r²SCAN run on LaTi4S8 (lanthanum titanium sulfide) (#166) finished: net spin moment = 0.00 μB per atom
r²SCAN run on Zn2InSbO6 (#146) finished: mass density = 6.79 g cm⁻³, energy relative to the most stable decomposition products = 13 meV per atom, cohesive energy = 4.17 eV atom⁻¹
Boltzmann equation in PET-MAD, on a structure that the potential relaxed and DFT didn't run on zircon-type LuVO4 (I41/amd), temperature: 300, grain: 20 finished: κl,avg (grain size 20 nm, 300 K, MLIP-BTE) = 3.22 W/m-K
r²SCAN run on RhSbAs (#4), spin polarisation off finished: volume = 19.8 Å³/atom